Compound, Space group, Case, Functional, Magnetic moment [μB per atom]
Cu2Sb-type MnAlGe(001) slab, P4/nmm, film 5.8 angstroms in thickness, PBE, 0.77
cubic Fe₄AlGeO₈, F4̄3m, -, PBE, 1.21
monoclinic MnZnBr₄, P2/m, "sheet, 1 monolayer", HSE06, 0.83
orthorhombic FeCoB₂(100) slab, Pmn2₁, film 7.5 angstroms in thickness, PBEsol, 0.27
Pt2Ni, P-3m1, "(0001) surface, 6.5 Å film", PBEsol, 0.54
L12 MnPt3, Pm-3m, "(111) surface, 11.3 Å film", PBEsol, 1.13
tetragonal YMnSi(100) slab, P4/nmm, film 9.7 angstroms in thickness, PBE, 0.67
CoFe, -, "(110) film, about 10 Å thick, with titanium in place of the outermost iron", PBE, 1.35
tetragonal Ti₄V₄Mn₄FeCo₃, I4mm, -, PBEsol, 0.10
Fe, -, "(001) film, about 7 Å thick, with manganese in place of the outermost iron", RPBE, 2.81
monoclinic VWO₄, Pc, -, PBE, 0.17
orthorhombic CoCu₃(001) slab, Cmcm, film 7.0 angstroms in thickness, PBEsol, 0.40